Calculated properties

compound & space group & system & method & remark & result \\
\hline
hexagonal Sc-Mn-Fe compound Sc2Mn3Fe & P63/mmc, #194 & - & DFT-PBEsol & - & DOS near EF (about ±0.4 eV) 1.119 states/eV per atom; spin polarisation in the vicinity of the Fermi level 3.39 %; highest spin moment of any atom 0.970 Bohr magnetons \\
Sr2ZnPAs & Cmc21 & (110) surface, 8.2 Å film & hybrid DFT (HSE06) & - & theoretical band gap 1.61 eV \\
Ba4Zn2In & R-3m & (10-11) surface, 9.8 Å film & BEEF-vdW & - & work function Φ 2.38 eV \\
Hf6Zn4InPb & I4/mmm & - & DFT (r2SCAN) & - & DOS near EF (about ±0.4 eV) 0.682 states/eV per atom; Hill shear modulus 49.79 GPa; VRH-averaged elastic modulus E 129.6 GPa; largest normal-mode wavenumber at the simulation cell's Brillouin-zone center 190.6 cm-1; energy of mixing ΔE_mix (reference states: Hf3Zn2In and Hf3Zn2Pb, both in space group P4/mmm) -0.991 meV per atom; ν (Hill average) 0.301 \\
famatinite Cu3SbS4 & I-42m, #121 & Ga on the Sb site, 1-in-4 replacement & DFT-PBEsol & - & DOS near EF (about ±0.4 eV) 0.399 states/eV per atom \\
(001) scheelite-type ScLiF4 surface & - & 5.0-Å-thick slab & hybrid DFT (HSE06) & - & ionisation energy 10.73 eV \\
orthorhombic Cu3NiO4 (copper nickel oxide) & Fmmm, #69 & - & r2SCAN-L & doubtful: it includes the strain energy of another functional's geometry & energy of mixing ΔE_mix (reference states: CuO and NiO, both in space group P42/mmc) -9.620 meV per atom \\
rhombohedral Pd3Tl2Se2 (palladium thallium selenide) & R-3m, #166 & Te on the Se site, 1-in-8 replacement & DFT-PBEsol & - & DOS near EF (about ±0.4 eV) 0.493 states/eV per atom \\
Ge4STe3 & Cm & I substituting for Te (site 1 of 4), 1 in 12 & EV93 & - & theoretical largest eigenvalue gap in the neighborhood of the Fermi level 0.315 eV; theoretical ε(lowest unoccupied) − ε(highest occupied) 0.000 eV \\
SnSSe & - & neutral vacant Sn site (next to 4 S and 2 Se) in a sheet, supercell size: 24 atoms & HISS & - & ionisation energy 6.40 eV \\
orthorhombic HfFeP (hafnium iron phosphide) & Pnma, #62 & (100) surface, 15.5-Å-thick slab & DFT-PBEsol & - & DOS near EF (about ±0.2 eV) 0.725 states/eV per atom \\
(10-10) rhombohedral Sc2GeS surface & R-3m, #166 & 6.4-Å-thick slab & hybrid DFT (HSE06) & - & work function Φ 3.68 eV \\
Cu2GeTe3 & Cm & Zn substituting for Ge, 1 in 5 & DFT (r2SCAN) & - & DOS near EF (about ±0.4 eV) 0.284 states/eV per atom \\
AgCuSn & F-43m & (110) surface, 8.6 Å film & DFT-PBEsol & - & surface formation energy 0.93 J/m^2 \\
In2Ga2AlSb5 & I-4m2 & (100) surface, 4.4 Å film & DFT (r2SCAN) & - & ionisation energy 5.03 eV \\
tetragonal Sc-Zr-Au compound Sc5ZrAu4 & P4/mmm, #123 & - & DFT-PBEsol & - & frequency of the lowest Γ-point optical mode (negative values denote imaginary frequencies) 41.91 cm-1 \\
(100) tetragonal Fe-Co-Zn compound FeCoZn surface & I4mm, #107 & 11.4-Å-thick slab & HISS & doubtful: it includes the strain energy of another functional's geometry & surface formation energy 1.67 J/m^2 \\
orthorhombic Hf-Co-Ni-Ga compound HfCoNi3Ga3 & I212121, #24 & - & DFT (r2SCAN) & - & formation energy -0.40 eV per atom \\
tetragonal Mn-Fe compound Mn3Fe4 & I4mm, #107 & - & DFT (r2SCAN) & doubtful & magnetic moment 1.85 μB per atom \\
hexagonal Pb7F12Cl2 & P-6, #174 & neutral vacant Pb site (next to 7 F), 42-atom supercell, referenced to the pure elements & vdW-DF3-opt1 & doubtful: it includes the strain energy of another functional's geometry & energy of formation 5.96 eV \\
monoclinic Ir4PbGe3 (iridium lead germanide) & Pm, #6 & - & PET-OMAD-S (machine-learned potential) & - & incompressibility 151 GPa \\
tetragonal Nb-Rh compound NbRh & P4/mmm, #123 & Mn on the Nb site, 1-in-16 replacement & DFT (r2SCAN) & - & DOS near EF (about ±0.4 eV) 0.735 states/eV per atom \\
SnTeO5 & C2/c & - & MACE-MPA-0 (machine-learned potential) & - & mean atomic volume 16.6 Å³ per atom \\
orthorhombic V-Pt compound V3Pt5 & Amm2, #38 & - & MACE-MPA-0 (machine-learned potential) & - & mean atomic volume 14.6 Å³ per atom \\